{"formula": "β-Ga2O3", "case": "Sr-on-Ga substitution (Sr_Ga), 6-coordinate Ga site, mean Ga–O bond length 2.00 Å, spin-only moments 1 μB (charge 0) and 0 μB (charge -1)", "xc": "HSE06", "remark": "the same atoms are lower as another defect; the carrier changes its orbital on the way; the host also self-traps holes; from an extrapolated curve; such barriers missed their lab check, and real ones can be far lower", "classical capture barrier from the configuration-coordinate curves (hole capture at charge -1) [eV]": 0.00}
{"formula": "3C-SiC", "sg": "F-43m, #216", "case": "Mg-on-Si substitution (Mg_Si), N↑ − N↓ equivalent to 3 μB at q = +1 and 2 μB at q = 0", "xc": "DD-r²SCAN", "remark": "from an extrapolated curve; such barriers missed their lab check, and real ones can be far lower", "classical capture barrier from the configuration-coordinate curves (electron capture at charge +1) [eV]": 1.65, "classical capture barrier from the configuration-coordinate curves (hole capture at charge 0) [eV]": 0.07}
{"formula": "hexagonal La2O3", "case": "N-on-O substitution (N_O), spin-polarized, total moment 0 μB at charge state +1 and 1 μB at charge state 0, not the lowest-energy structure but a metastable one at charge state 0", "xc": "DD-r²SCAN", "remark": "one charge is never the lowest (negative U); from an extrapolated curve; such barriers missed their lab check, and real ones can be far lower", "classical capture barrier from the configuration-coordinate curves (electron capture at charge +1) [eV]": 0.00}
{"formula": "MgO", "case": "Pb-on-Mg substitution (Pb_Mg), N↑ − N↓ equivalent to 0 μB at q = +2 and 1 μB at q = +1", "xc": "DD-r²SCAN", "remark": "from an extrapolated curve; such barriers missed their lab check, and real ones can be far lower", "classical capture barrier from the configuration-coordinate curves (electron capture at charge +2) [eV]": 1.39}
{"formula": "corundum (Al2O3)", "case": "Na-on-Al substitution (Na_Al), N↑ − N↓ equivalent to 2 μB at q = 0 and 1 μB at q = -1", "xc": "HISS", "remark": "the carrier changes its orbital on the way; from an extrapolated curve; such barriers missed their lab check, and real ones can be far lower", "classical capture barrier from the configuration-coordinate curves (hole capture at charge -1) [eV]": 0.00}
{"formula": "ZnGaInO4", "sg": "P2/m, #10", "case": "Sn-vacancy pair (Sn_Ga–v_Ga), cation-ordered cell, M = 2 μB at charge 0, M = 1 μB at charge -1", "xc": "DD-r²SCAN", "remark": "one charge is never the lowest (negative U); the spin is unsure; from an extrapolated curve; such barriers missed their lab check, and real ones can be far lower", "classical capture barrier from the configuration-coordinate curves (electron capture at charge 0) [eV]": 0.18, "classical capture barrier from the configuration-coordinate curves (hole capture at charge -1) [eV]": 0.22}
{"formula": "GaN", "case": "Fe-vacancy pair (Fe_Ga–v_N), N↑ − N↓ equivalent to 5 μB at q = +1 and 4 μB at q = 0", "xc": "HISS", "remark": "from an extrapolated curve; such barriers missed their lab check, and real ones can be far lower", "classical capture barrier from the configuration-coordinate curves (electron capture at charge +1) [eV]": 1.74}
{"formula": "monoclinic ZrO2", "case": "Nb-on-Zr substitution (Nb_Zr), N↑ − N↓ equivalent to 0 μB at q = +1 and 1 μB at q = 0", "xc": "HSE06", "remark": "such barriers missed their lab check, and real ones can be far lower", "classical capture barrier from the configuration-coordinate curves (electron capture at charge +1) [eV]": 0.09, "Marcus capture barrier (electron capture at charge +1) [eV]": 0.09}
{"formula": "alpha-quartz SiO2", "case": "S-Zr pair (S_O–Zr_Si), spin-polarized, total moment 0 μB at charge state +2 and 1 μB at charge state +1, not the lowest-energy structure but a metastable one at charge state +1", "xc": "r2SCAN", "remark": "it has rearranged away from the named sites; the carrier changes its orbital on the way; one vibration describes it poorly; such barriers missed their lab check, and real ones can be far lower", "classical capture barrier from the configuration-coordinate curves (hole capture at charge +1) [eV]": 0.84}
{"formula": "cubic Y2O3", "sg": "Ia-3, #206", "case": "missing Y atom (v_Y), 6-coordinate Y site, mean Y–O bond length 2.28 Å, spin-only moments 1 μB (charge 0) and 0 μB (charge -1)", "xc": "HISS", "remark": "one charge is never the lowest (negative U); the host also self-traps holes; from an extrapolated curve; such barriers missed their lab check, and real ones can be far lower", "classical capture barrier from the configuration-coordinate curves (hole capture at charge -1) [eV]": 0.12}
{"formula": "AlN", "case": "W-on-Al substitution (W_Al), N↑ − N↓ equivalent to 4 μB at q = -1 and 5 μB at q = -2", "xc": "DD-r²SCAN", "remark": "the carrier changes its orbital on the way; such barriers missed their lab check, and real ones can be far lower", "classical capture barrier from the configuration-coordinate curves (electron capture at charge -1) [eV]": 0.00, "Marcus capture barrier (electron capture at charge -1) [eV]": 0.00}
{"formula": "HfO2", "sg": "Pca21", "case": "C on O's site, on the O site with 3 Hf neighbours at a mean 2.10 Å, net spin 1 μB at charge +1 and 0 μB at charge 0, in a metastable form at charge +1", "xc": "HISS", "remark": "from an extrapolated curve; such barriers missed their lab check, and real ones can be far lower", "classical capture barrier from the configuration-coordinate curves (hole capture at charge 0) [eV]": 1.32}